Computed values

Within r2SCAN, indium at the coincidence-lattice interface of ruthenium (0001) with the titanium-terminated (111) face of TiN (most stable site, one solute atom per 1.01 nm², matched at 16:13 surface cells, rotated by 13.9°, TiN strained by 0.3% and 0.3%) (remark: an idealized interface, with no sites tried inside the TiN) is found to have a distance from the In solute to the nearest Ru atom of 2.72 Å, a distance from the In solute to the nearest Ti atom of 2.78 Å, a distance from the In solute to the nearest N atom of 3.65 Å, a QTAIM charge of the In solute of 0.09 e, a Hirshfeld spin moment of the In solute of 0.00 μ_B and a Voronoi cell volume of the In solute of 15.5 Å3.